{"compound": "a-SiO₂ with a surface OH coverage of 4.1 per nm²", "system": "reaction O-H* + Ni(dmap)2 → O-Ni(dmap)* + Hdmap (Ni(dmap)2 = bis(1-dimethylamino-2-propoxo)nickel), 1.45 nm² cell, gas at 10 Pa", "method": "transition-state theory on r²SCAN+rVV10", "remark": "not checked against measurements; one patch of a glass that a learned potential made; the slab has a lower form; with estimated vibrations", "k_B T² d ln k_des/dT for the gaseous product at 250 °C [eV]": 1.47, "log10(ν_des / s⁻¹) of the gaseous product at 250 °C": 19.8, "250 °C desorption rate constant of the gaseous product, as log10(k/s⁻¹)": 5.7}
{"compound": "hydroxylated m-HfO₂(1̄11) (2.3 terminal OH/nm², 2.3 bridging OH/nm²)", "system": "reaction [C4H9S]* + MoO2Cl2 → Cl* + [C4H9S]MoO2Cl at a full inhibitor layer of butanethiol (bound by BuSH + OH* → C4H9S* + H2O; 3.8 per nm²), 1.31 nm² cell, gas at 10 Pa", "method": "transition-state theory on HSE06-D3(BJ)//r²SCAN+rVV10", "remark": "not checked against measurements; in the adsorbed product the ligand only bridges to the surface; with estimated vibrations", "k_B T² d ln k_des/dT for the gaseous product at 400 °C [eV]": 1.83, "400 °C desorption rate constant of the gaseous product, as log10(k/s⁻¹)": 4.9}